Formula	Space group	Case	Functional	Remark	Result
hafnium tin antimonide Hf5SnSb3	P63/mcm, No. 193	-	r²SCAN	-	formation energy per atom -0.50 eV atom⁻¹
Li3Ga3SiTe4Se4	P2, No. 3	-	r2SCAN+rVV10	-	magnetic moment 0.00 μ_B/atom
Ba3Ir4B4	I4/mmm	-	r2SCAN+rVV10	-	average volume per atom 21.6 Å³ per atom
Ti3V2Re4Pd intermetallic	P4/mmm, No. 123	-	r²SCAN	-	incompressibility 247 GPa
Ru2VGe	Fm-3m	-	r2SCAN+rVV10	-	magnetic moment 0.25 μ_B/atom
Zn2SeS	P-4m2, No. 115	-	HSE06	-	calculated energy band gap 2.81 eV
lanthanum yttrium mercury nitride La2Y7HgN9	P4/mmm, No. 123	-	r²SCAN	with spin-orbit coupling	energy relative to the most stable decomposition products 41 meV atom⁻¹
Ba5Ru2O9I2	P63mc, No. 186	-	r2SCAN+rVV10	-	max. atomic moment 1.40 μB; saturation magnetization 0.00 T; E(lowest non-FM order) − E(FM) -82 meV per magnetic atom
copper tantalum oxide CuTaO3	Pnma, No. 62	-	r2SCANh	-	average volume per atom 11.1 Å³ per atom
CaTa2O5(OH)2	Amm2	(010) surface	r2SCAN+rVV10	-	γ_surf 0.36 J m-2
MoTeO6	R-3, No. 148	(01-12) surface plane, sites: 1	RPA, on RPBE's structures	relaxed again to a volume 9% larger than its try's	E_ads^RPA(H2O) -0.80 eV
Na3Mo3Sb2As	P21/m, No. 11	-	a learned potential, on a structure that the potential relaxed and DFT didn't	-	equilibrium volume V0 from ML force field relaxation only (no DFT relaxation) 22.25 Å³ per atom; MLIP formation energy (MLIP-relaxed structure, no DFT relaxation) -0.268 eV atom⁻¹; ML-potential decomposition energy (negative if stable, structure relaxed by the potential and not by DFT) 64 meV atom⁻¹
magnesium scandium indium sulfide MgScInS4	Imma, No. 74	(013) surface plane	r2SCAN+rVV10	-	γ_surf 0.84 J m-2
lanthanum magnesium ruthenium silicide LaMg2Ru3Si3	P4/nmm, No. 129	-	r²SCAN	-	magnetic moment 0.00 μ_B/atom
calcium tantalum nitride Ca2Ta3N6	C2/m, No. 12	-	r²SCAN	-	formation energy per atom -1.39 eV atom⁻¹
AlZr3GeSiSe3	Pmn21, No. 31	-	r²SCAN	-	formation energy per atom -1.15 eV atom⁻¹
BTe	C2/m, No. 12	-	r²SCAN	-	shear modulus of elasticity 21 GPa; Young modulus 50 GPa
RbAs3O6	P-1, No. 2	-	r2SCAN+rVV10	-	self-trapping energy of the electron polaron 1.09 eV; separation between the self-trapped electron level and the bottom of the conduction band 3.09 eV; self-trapping energy of a metal- or metalloid-centered electron polaron 1.09 eV
BeSiAs2	Pmc21	interstitial H	the study of a defect (r2SCAN, against HSE06's band edges)	-	E_f(defect) at EF = (EV + EC)/2 for the most favorable chemical potentials 2.11 eV
ZrPo3	P21/m	-	r2SCAN+D4	-	incompressibility 32 GPa
Ra3Ge4Se	I4/mcm, No. 140	neutral Se vacancy	r²SCAN	-	vacancy-induced Δμ_tot 0.29 μB
CaAl3	Cmcm	(021) surface	r²SCAN	-	work function 3.02 eV
Lu5CdSc5SiO18	Pc, No. 7	-	r²SCAN	-	incompressibility 168 GPa
K2Ba7Al12O24Te	R3m, No. 160	-	r²SCAN	-	magnetic moment 0.00 μ_B/atom